First-principles data

With DFT-PBEsol, we obtain for Hg substituting for Ga (site 2 of 2) in MgZrGa6 [P4/mmm] (1 in 24) an average DOS within approximately ±0.4 eV of the Fermi level of 0.372 states/eV per atom.
With DFT (LDA), we obtain for the RhIn₄(001) surface [#123] (film thickness 12.0 Å) (remark: doubtful: it includes the strain energy of another functional's geometry) a surface formation energy of 0.71 J/m2.
With rVV10, we obtain for a freestanding sheet of InSb₅Se₄Te₅ [#8] (1-layer) (remark: doubtful) an E_vac − E_CBM of 4.61 eV.
With SevenNet-0 (machine-learned potential), we obtain for MnIrCoAl [#216] (remark: without LO-TO splitting) a highest phonon wavenumber at q = 0 (without LO–TO splitting) of 261 cm-1.
With WC, we obtain for the Ba₂Bi(100) surface [#139] (film thickness 5.2 Å) an IP of 0.00 eV.
Calculations on a neutral H interstitial in CsCdN3O6 [R3] (33-atom cell, from the pure elements) with PET-OMat-S (machine-learned potential) yield an E_form of 0.47 eV.
With DFT-r2SCAN, we obtain for cubic cesium manganese chloride a largest local spin magnetic moment μ_spin of 4.536 Bohr magnetons.
Calculations on the Hf₄NbZn₅(101) surface [#123] (film thickness 6.5 Å) with BEEF-vdW yield an average DOS within approximately ±0.2 eV of the Fermi level of 1.083 states/eV per atom.
Calculations on a neutral vacant H site in LiF₂H [#194] (32-atom supercell, elemental reference states) with DFT-HSE06 yield an E_form of 4.18 eV.
Calculations on the RbCrSe₂(112̄0) surface [#164] (film thickness 3.8 Å) with DFT-r2SCAN yield a magnetization M of 0.75 μB per atom.
With BEEF-vdW, we obtain for EuMg₂Si₂ [#69] a magnetization M of 1.43 μB per atom.
With MS2, we obtain for RhGa₄Al [#140] an average DOS within approximately ±0.4 eV of the Fermi level of 0.352 states/eV per atom.
Calculations on Ga substituting for Ti in NiAs-type titanium monoselenide [#194] (on 1 of 18 sublattice sites) with DFT-r2SCAN yield a lattice parameter along the a axis of 3.481 Å, a c-axis length of 6.704 Å, an average bond length at the dopant site (6 nearest neighbors) of 2.679 Å and a relative change in mean atomic volume of 2.511 %.
With DFT-r2SCAN, we obtain for a neutral vacant Ge site in Pt₇Ge [#225] (supercell size: 32 atoms, chemical potential limit: Pt-rich) an E_form of 0.25 eV.
Calculations on In substituting for Mg in Ca₂MgPt₄Al₃ [#115] (on 1 of 4 sublattice sites) with vdW-DF2 (remark: doubtful: it includes the strain energy of another functional's geometry) yield a ΔE_sub of 1.01 eV.
Calculations on a neutral N vacancy (site 4 of 5) in In2Al3N5 [R3m] (40-atom cell) with DFT-HSE06 yield a computed HOMO-LUMO gap of 0.000 eV and a largest local spin magnetic moment μ_spin of 0.031 Bohr magnetons.